Crystal & Case & Method & Remark & Nuclear quadrupole coupling constant C_Q of ¹⁷O [MHz] \\
\hline
amorphous In-Zn oxide (In:Zn = 1:5) & O atom (bonded to 4 Zn; 3.00 Å from the defect) at an O vacancy holding two H (charge +2; as one H on metal and a hydroxyl; the missing O was bonded to 4 Zn; nearest metals Zn at 1.9 Å, Zn at 2.0 Å, Zn at 2.2 Å, Zn at 2.4 Å and Zn at 2.7 Å) & LAK on r2SCAN geometries & such values missed their lab check; a learned potential made the glass & -3.38 \\
amorphous oxide with a metal composition of In:Ga:Zn = 2:1:2 & O atom (bonded to 2 In and 2 Ga at 1.84 to 2.23 Å), defect-free, melt-quenched sample 6 & LAK on r2SCAN geometries & such values missed their lab check; a learned potential made the glass & 2.14 \\
a-In-Zn-O (cation ratio In:Zn = 1:3) & O atom (bonded to 2 In and 2 Zn at 1.94 to 2.24 Å), defect-free, melt-quenched sample 5 & LAK on r2SCAN geometries & such values missed their lab check; a learned potential made the glass & -2.52 \\
a-Ga-Zn-O (cation ratio Ga:Zn = 2:1) & O atom (bonded to 2 Ga and 1 Zn; 3.17 Å from the defect) at an O vacancy (charge 0; the missing O was bonded to 2 Ga and 1 Zn; nearest metals Zn at 1.5 Å, Ga at 1.6 Å, Ga at 1.8 Å, Ga at 3.1 Å and Ga at 3.3 Å) & HSE06 on r2SCAN geometries & such values missed their lab check; a learned potential made the glass & 5.45 \\